Simulation summary

amorphous InGaZnO4 (a-InGaZnO4), O atom (bonded to 1 In, 1 Ga and 2 Zn; 2.88 Å from the defect) at an O vacancy holding two H (charge 0; as two H on metals; the missing O was bonded to 1 Ga and 2 Zn; nearest metals Zn at 1.5 Å, Zn at 2.7 Å, Zn at 2.8 Å, Zn at 3.5 Å and Ga at 3.5 Å) by DFT (r2SCAN) (remark: such values missed their lab check; a learned potential made the glass; the structure isn't a minimum in HSE06; includes a lasting rearrangement of the glass; the sign means little, as η is near 1) -> ¹⁷O quadrupolar coupling constant C_Q 3.87 MHz, asymmetry parameter of the nuclear quadrupole interaction 0.90